{"formula": "Ge(100)-(2×1) with two H atoms per dimer, one at each end", "xc": "HSE06 ΔSCF on r2SCAN+rVV10 geometries", "remark": "a 3p hole stands in for the 3d one", "Ge 3d5/2 core-electron binding energy (CEBE) in the slab interior at ~4 Å depth, referred to vacuum and anchored to one measured line [eV]": 33.71}